MgRh2In (space group R-3m, No. 166) was studied in r2SCAN meta-GGA, where its volume per atom equals 15.6 A^3/atom.

Within r2SCAN meta-GGA, ScPdP (space group F-43m, No. 216) (on the lattice of ScPdAs) is found to have a mean NN distance of 2.639 Å and a mean P-site bond distance (CN = 4) of 2.639 Å.

Al4N3P (space group I-42m, No. 121) was studied in DFT (PBEsol), where its average electron effective mass equals 0.25 m0.

HfRu3N4 (space group Pm-3m) was studied in SOGGA, where its electronic density of states near the Fermi level (within about 0.2 eV) equals 0.888 states/eV per atom, its electron spin polarization in an energy window around EF equals -5.05 %, its c11 equals 588.4 GPa, its c12 equals 194.4 GPa, its c44 equals -3.52 GPa and its largest on-site spin moment equals 0.666 μ_B.

Within vdW-DF3-opt2, CsHg2InSe4 (space group I222) is found to have an average electron effective mass of 0.26 m0.

Li2HF (space group C2/m, No. 12) was studied in DFT (PBEsol), where its volume per atom equals 8.0 A^3/atom.

InAsO4 (space group I41/amd) was studied in SevenNet-0 (machine-learned potential), where its c44 equals 52.49 GPa, its Voigt-Reuss-Hill Poisson ratio ν_VRH equals 0.326, its vL (polycrystal) equals 5.923 km/s, its shear sound speed (polycrystalline) equals 3.009 km/s and its Debye temperature derived from elastic moduli equals 430.3 K.

RbCsS (space group P4/nmm, No. 129) was studied in SevenNet-0+D3(BJ) (machine-learned potential), where its minimum optical phonon frequency ω_min at the Γ point (imaginary modes negative) equals 25.26 cm^-1.

Within r2SCAN meta-GGA, La2YRh3C6 (space group C2, No. 5) is found to have an electronic density of states near the Fermi level (within about 0.4 eV) of 0.179 states/eV per atom, a max. Γ phonon freq. (computed cell) of 1447 cm^-1 and a mixing energy relative to YRhC2 and LaRhC2 in the Amm2 structure of 15.56 meV per atom.

CsCdCuSe2 (space group Cmme) was studied in PET-OMat-S (machine-learned potential), where its E_f equals -0.70 eV/atom.

ZrMoSe3Te (space group P3m1, No. 156) was studied in revTPSS (remark: doubtful: it includes the strain energy of another functional's geometry), where its E_f equals -0.84 eV/atom.

Within PET-OMAD-S (machine-learned potential), Zr4CdGa (space group I422, No. 97) is found to have a volume per atom of 20.7 A^3/atom.

CuAuZnGeS4 (space group I-4, No. 82) was studied in OFR2, where its hole conductivity effective mass (directional harmonic mean) equals 0.240 m0.

NbRu3Si4 (space group R3, No. 146) was studied in DFT (PBEsol), where its K0 equals 221 GPa.

La4Sc4SeS (space group C2/m) (on the lattice of La4Al4SeS) was studied in SevenNet-l3i5 (machine-learned potential) (remark: without LO-TO splitting), where its ω_max(Γ) equals 333 cm^-1.

Y4Te3Se2S2 (space group C2, No. 5) was studied in MACE-MPA-0 (machine-learned potential), where its volume per atom equals 29.3 A^3/atom.